Simulation summary

r²SCAN gives neutral Ti in an interstitial position in Sr2PbO4-type dicadmium stannate (28 atoms per supercell, pure elements as reference) a formation enthalpy of 1.84 eV.